Crystal; Symmetry; Case; Theory; Average electron effective mass [mₑ]
Y2InGaO6; P-6m2; +1% uniaxial strain along [1-100]; WC; 0.37
Al3As2Sb; I-4m2, #119; -; DFT-PBE; 0.11